{"formula": "Ge2HfN4", "sg": "R-3m", "case": "wavelength: 450, thickness: 2000, diameter: 50, bias: 3, gap: HSE06, bands: semilocal", "xc": "a photodiode's simulation (drift-diffusion, with HSE06's gap and AMSET on r2SCAN's bands)", "photodiode f_3dB [GHz]": 7.34, "QE (λ = 450 nm) [%]": 96, "bandwidth-efficiency product [GHz]": 7.03, "saturation photocurrent density [A/cm²]": 1259.3}
{"formula": "BaIrMgO6Sr(210) slab", "sg": "F-43m", "xc": "r2SCAN meta-GGA", "γ_surf [J/m^2]": 1.33}
{"formula": "Fe3Co2Ga3", "sg": "Cmmm", "xc": "r2SCAN meta-GGA", "V/N [Å³ per atom]": 12.0}
{"formula": "GeNa2Sn4Zn(100) slab", "sg": "Cc", "xc": "r2SCAN meta-GGA", "remark": "may be polar", "γ_surf [J/m^2]": 0.60}